[r²SCAN] Zr diffusion along the (11-22)[1-100] symmetric tilt grain boundary in hcp Ru (remark: this method missed its lab check): segregation energy from its most stable site in bulk Ru (negative if bound) = -0.58 eV
[r²SCAN] Zn diffusion along the coincidence interface of Ru(0001) with Si-terminated 3C-SiC(111), matched at 4:3 surface cells, rotated by 30°, SiC strained by 1.4% and 1.4% (remark: this method missed its lab check; an idealized interface): segregation energy from its most stable site in bulk Ru (negative if bound) = -0.73 eV
[RPBE] H diffusion along the Ru(0001)/N-terminated TiN(111) coincidence interface, commensurate 16:13 interface supercell, rotated 13.9°, TiN strained 0.3%/0.3% (remark: the same calculation in r2SCAN missed its lab check; an idealized interface): segregation energy from its most stable site in bulk Ru (negative if bound) = 0.02 eV